Calculated properties

| compound | symmetry | system | functional | remark | result |
|---|---|---|---|---|---|
| the transition state of the gas-phase ligand exchange Ti(CH3)CpCl2 + Al(CH3)3 → Ti(CH3)2CpCl + Al(CH3)2Cl | - | singlet path, step 2 of 2 | ωB97X-D3(BJ) | - | magnitude of the imaginary frequency 61 cm-1; Ti-H distance (additional bond between the two reactants) 2.26 Å; Ti-H Mayer bond order (additional bond between the two reactants) 0.14; total Hirshfeld charge on the first reactant's atoms -0.01 e |
| N2O(ads) → N2(ads) + O(ads) on Ir(111) at a Cl precoverage of 7.8 nm⁻² | - | simulation cell of 1.03 nm² in the surface plane | rev-vdW-DF2 | not checked against measurements; the layer rearranges into a higher form than its reference, and a lower one may exist; the search may have missed a lower arrangement of the layer | reaction energy (each species adsorbed separately) -1.44 eV |
| outward boron transport at the (100)-oriented copper surface | - | 1.7 B/nm², subsurface (≤ 2.15 Å deep) → surface, most stable site of each | RPBE on rescaled rev-vdW-DF2 geometries | not checked against measurements; a host atom moved far off its site; metastable, as a structure with a displaced host atom lies lower | overall barrier (without zero-point energy) 0.15 eV |
| gas-phase dissociative ionization e⁻ + Co(vtms)(CO)(NO) → Co(vtms)(CO) + NO⁺ + 2 e⁻ | - | vtms: vinyltrimethylsilane | r²SCAN-D4//ωB97X-D3(BJ) | not checked against measurements | thermochemical threshold energy at 0 K 12.06 eV |
| Ru(0001), with a quarter layer of O in hcp hollows (2×2) | - | F atom (bonded to 2 Ru of the surface) of reacted hexafluorobutadiene (split into F (on Ru) and C4F5 (on O and Ru)), coverage 0.99 per nm² | PBEsol ΔSCF on r²SCAN+rVV10 geometries | not checked against measurements; other products may be lower | core-level F 1s binding-energy shift (relative to F bonded to C in gaseous C4F6, F-C 1.31 Å, after adding the adsorbate-free surface's work function) -6.42 eV |
| a-In-Zn-O (cation ratio In:Zn = 1:5) | - | O atom (bonded to 4 Zn; 2.88 Å from the defect) at an O vacancy with one H 4.0 Å away (charge -1; as H on metal; the missing O was bonded to 4 Zn; the metals nearest to the vacant site are In at 1.9 Å, Zn at 2.0 Å, Zn at 2.0 Å, Zn at 2.0 Å and In at 3.2 Å) | r²SCAN | not checked against measurements; a learned potential made the glass; it may ionize in a larger cell; metals trap two of the electrons, and in HSE06 such forms are almost never as stable as charge +1; without the cell's charged background, about 0.2 eV higher per unit of positive charge; with the core hole its sign may differ | initial-state O 1s binding-energy shift (relative to its element's mean in the defect-free film) 0.44 eV; initial-state O 1s binding-energy shift (relative to the same atom without the defect) 0.47 eV |
| alpha-aluminium oxide | - | chlorine replacing oxygen next to yttrium replacing aluminum, charge +2, spin 1/2, about C1 symmetry, nucleus: O with 4 Al at 1.87 to 2.01 Å, 2.47 Å from the atom with the most spin | DD-PBE0 on HSE06 geometries | - | isotropic ¹⁷O hyperfine coupling a -13.8 MHz; axial ¹⁷O hyperfine coupling b (A∥ = a + 2b) -13.9 MHz; net spin on the atom (in its Voronoi cell) 0.076 electrons |
| a-In–Ga–Zn–O with cation ratio In:Ga:Zn = 2:3:1 | - | O atom (bonded to 1 In and 3 Ga; to 1 In and 2 Ga without the defect; 2.59 Å from the defect) at interstitial H (charge -1; as H on metal; nearest metals Ga at 1.9 Å, Ga at 2.0 Å, In at 2.0 Å, Zn at 2.6 Å and In at 3.3 Å) | LAK on r²SCAN geometries | such values missed their lab check; a learned potential made the glass; usually not the lowest form at this charge | quadrupole coupling C_Q of ¹⁷O -3.21 MHz |
| ordered Hf0.5Zr0.5O2 | Pc | tantalum replacing hafnium next to yttrium replacing zirconium, polar orthorhombic phase, alternating Hf/Zr (001) layers, charge state 0 | r²SCAN | - | Bader charge of O (one atom 0.9 Å from the defect's centre) -1.28 e; Bader charge of O (one atom 2.1 Å from the defect's centre, the lower in value of 2 sorts there) -1.32 e; Bader charge of O (one atom 2.1 Å from the defect's centre, the higher in value of 2 sorts there) -1.26 e; Bader charge of O (one atom 2.6 Å from the defect's centre) -1.31 e; Bader charge of O (one atom 2.7 Å from the defect's centre) -1.30 e; Bader charge of O (one atom 2.8 Å from the defect's centre) -1.34 e |
| wurtzite AlN | P63mc | C on N's site next to Zr on Al's site, charge -1, spin 1/2, about Cs symmetry | HSE | - | net spin on all the Al atoms 0.26 electrons; net spin on all the C atoms 0.03 electrons; net spin on all the N atoms 0.23 electrons; net spin on all the Zr atoms 0.49 electrons |
| rearranged form of bare C54-TiSi2(001), after adsorbing 3.8 O per nm² | - | removal of one surface atom as TiO2(g), 1.57 nm² cell | rev-vdW-DF2//r²SCAN+rVV10 | not checked against measurements; a rebuilt layer, which a real surface needn't reach; an upper bound | removal energy (at the easiest site found, with any ligands taken from the surface) 6.57 eV |
| α-cristobalite SiO2(101) with 4.9 single silanols per nm² | - | band of the Si-O stretch of OH bonded to Si (mixed with the motion of the slab's own bonds; 2 modes per cell) at the reacting site before the step O-HfI3* + NH3 → O-HfI2(NH2)* + HI (earlier: HfI4 binds at O-H and loses I as HI), 1.6 nm² cell | r²SCAN+rVV10 | such values missed their lab check in r2SCAN+rVV10 | harmonic wavenumber of the band's lowest mode 958 cm-1; harmonic wavenumber of the band's highest mode 987 cm-1; harmonic wavenumber (as seen by a field normal to the surface) 959 cm-1; harmonic wavenumber (as seen by a field parallel to the surface) 976 cm-1 |
| ordered GeSe0.25S0.75 | P-1 | silicon replacing sulfur, ordered alloy, Wyckoff position 2i, coordinated by 3 Ge at an average distance of 2.44 Å | DD-RSH-CAM | may be too deep; a charge may not be stable | transition level above valence band (+4/+2) 0.14 eV; transition level below conduction band (+4/+2) 1.43 eV |
| gaseous SnF4(NMe3) | - | name: tetrafluoro(trimethylamine)tin | G0W0@ωB97X-D3(BJ)//ωB97X-D3(BJ) | not checked against measurements | binding energy of occupied level 14 (counted from the highest, with levels of like energy grouped) 18.9 eV; binding energy of occupied level 15 (counted from the highest, with levels of like energy grouped) 21.5 eV; binding energy of occupied level 16 (counted from the highest, with levels of like energy grouped) 24.5 eV; binding energy of occupied level 17 (counted from the highest, with levels of like energy grouped) 30.5 eV; binding energy of occupied level 18 (counted from the highest, with levels of like energy grouped) 35.1 eV; binding energy of occupied level 19 (counted from the highest, with levels of like energy grouped) 35.7 eV |
| bare Si0.5Ge0.5(100) in the p(2×2) buckled-dimer reconstruction | - | Si atom (bonded to 2 N and 2 C) of intact adsorbed SiMe2(NMe2)2, at a coverage of 0.82/nm² | r²SCAN ΔSCF on r²SCAN+rVV10 geometries | not checked against measurements; one random arrangement of the alloy; at best metastable, as a reacted form is lower | core-level Si 2p3/2 binding-energy shift (relative to Si bonded to 2 N and 2 C in gaseous SiMe2(NMe2)2) 0.85 eV; initial-state part of the Si 2p3/2 shift (relative to Si bonded to 2 N and 2 C in gaseous SiMe2(NMe2)2) 2.30 eV; final-state (screening) part of the Si 2p3/2 shift (relative to Si bonded to 2 N and 2 C in gaseous SiMe2(NMe2)2) -1.45 eV |
| a-Ga-Zn-O (cation ratio Ga:Zn = 2:1) | - | Ga atom (with a share of the trapped electrons; neighbours O at 1.94, 1.94 and 2.23 Å; H at 1.76 Å; nearest metal Ga at 2.50 Å; 1.74 Å from the defect) at an O vacancy with one H 3.0 Å away (charge -1; as H on metal; the missing O was bonded to 2 Ga and 2 Zn; the metals nearest to the vacant site are Ga at 1.1 Å, Ga at 1.7 Å, Zn at 2.5 Å, Ga at 3.2 Å and Zn at 3.4 Å) | HSE06 ΔSCF on r²SCAN geometries | not checked against measurements; a learned potential made the glass; metals trap two of the electrons; includes a lasting rearrangement of the glass; without the cell's charged background, about 0.2 eV higher per unit of positive charge | core-level Ga 2p binding-energy shift (relative to its element's mean in the defect-free film) -0.45 eV |
| a-In-Zn-O (cation ratio In:Zn = 5:1) | - | 13 O atoms (those within 4 Å of the defect) at an O vacancy (charge 0; the missing O was bonded to 3 In; nearest metals In at 1.5 Å, In at 1.9 Å, In at 2.7 Å, In at 2.8 Å and Zn at 2.9 Å) | r²SCAN | not checked against measurements; a learned potential made the glass | mean initial-state O 1s binding-energy shift (relative to the same atoms without the defect) 0.19 eV |
| a-Ga-Zn-O (cation ratio Ga:Zn = 1:5) | - | O atom (neighbours Ga at 1.81 Å (which has 4 O), Zn at 1.95 Å (4 O), Zn at 1.95 Å (4 O); 3.22 Å from the defect) at an O vacancy (charge 0; the missing O was bonded to 1 Ga and 3 Zn; nearest metals Zn at 1.4 Å, Zn at 1.8 Å, Zn at 1.9 Å, Ga at 3.0 Å and Zn at 3.4 Å), smeared by 1 eV, energy axis anchored to the peak position measured for ZnO | r²SCAN with a full core hole | such values missed their lab check; a learned potential made the glass; includes a lasting rearrangement of the glass | onset of the O K-edge absorption (where the cross-section reaches 0.25 Mb) 531.95 eV; centroid of the O K-edge absorption (over 528 to 548 eV) 538.62 eV; peak energy of the O K-edge absorption (1st of 3 peaks) 534.4 eV; peak energy of the O K-edge absorption (2nd of 3 peaks) 537.8 eV; peak energy of the O K-edge absorption (3rd of 3 peaks) 542.9 eV |
| freestanding anatase-phase (I41/amd) TiO2 nanosheet with (101) faces and 6 cation layers | - | 2 × 1 lateral supercell, no passivation, Zn_Ti ×1 and V_O ×1 per 39 Å² cell, dopants in the outermost cation plane | r²SCAN+rVV10 | not checked against measurements | solution energy (taking up wurtzite ZnO and giving off rutile TiO2) 0.732 eV per Zn; change on doping in the vacuum-level step (face near the dopants minus far face) -0.16 eV |
| amorphous Ga-Zn oxide (Ga:Zn = 1:1) | - | O atom (bonded to 3 Ga; 3.28 Å from the defect) at an O vacancy (charge +2; the missing O was bonded to 2 Ga and 1 Zn; nearest metals Zn at 2.0 Å, Ga at 2.2 Å, Ga at 2.9 Å, Zn at 3.3 Å and Ga at 3.5 Å) | r²SCAN | not checked against measurements; a learned potential made the glass; without the cell's charged background, about 0.2 eV higher per unit of positive charge; with the core hole its sign may differ | initial-state O 1s binding-energy shift (relative to its element's mean in the defect-free film) 1.08 eV; initial-state O 1s binding-energy shift (relative to the same atom without the defect) 0.62 eV |
| β-gallia | C2/m | lead replacing gallium, Ga sublattice position coordinated by 6 O atoms, mean separation 2.00 Å, total spin magnetization 1 μB (charge state 0), 0 μB (charge state -1) | DD-r²SCAN | one charge is never the lowest (negative U) | transition level above valence band (0/-1) 4.02 eV; transition level below conduction band (0/-1) 1.52 eV |
| monoclinic HfO2 | P21/c | C on O's site next to a vacancy of O, on the O site with 4 Hf neighbours at a mean 2.20 Å and the O site with 3 Hf neighbours at a mean 2.08 Å, net spin 1 μB at charge +3 and 0 μB at charge +2, in a metastable form at charge +3 | HSE | it has rearranged away from the named sites; one charge is never the lowest (negative U); such values missed their lab check | emission width at 0 K (electron capture at charge +3) 0.47 eV |
| the reaction Ni(CH2CHCH2)2* → Ni(CH2CHCH2)* + CH2CHCH2* on Si-terminated NiSi2(111) precovered with 5.2 CH3 per nm² | - | 1.15 nm² cell | harmonic transition-state theory on optB88-vdW//rev-vdW-DF2 | the same calculation in rev-vdW-DF2 missed its lab check on clean surfaces' barriers; the barrier may be too high, as the path starts above the reactants' lowest state; the saddle has no imaginary mode on a rigid slab; may be too fast, as any rise to the separated fragments isn't counted | log10 of the forward rate constant in s⁻¹ (200 °C) 9.2; log10 of the forward rate constant in s⁻¹ (300 °C) 9.9; log10 of the forward rate constant in s⁻¹ (400 °C) 10.4; log10 of the reaction probability per collision from the gas (300 °C, if the layer doesn't block it) 0.0 |
| Br (one atom) on suspended Stone-Wales-defective graphene | - | saddle-point configuration for penetration | r²SCAN+rVV10 | bonds of the sheet break open | distance from the sheet's mid-plane 0.28 Å; Bader charge of Br 0.43 e; magnetic moment in the PAW sphere of Br 0.00 μB; shortest distance from the guest Br to the sheet's C 1.83 Å; largest displacement of an atom of the sheet 2.87 Å; deformation energy of the sheet 8.71 eV |